PBEsol on r2SCAN+rVV10 geometries gives a free-standing slab model of the anatase (I41/amd) TiO2 (001) surface containing 6 cation layers (in-plane lattice constants optimized, areas taken before relaxation, unpassivated) (remark: not checked against measurements; these methods wrongly put other TiO2 phases below rutile) an energy difference ΔE relative to the bulk tetragonal rutile (P42/mnm) phase of 186.2 meV per cation and a bulk energy of the corresponding polymorph with respect to rutile (P42/mnm) of -63.4 meV per cation.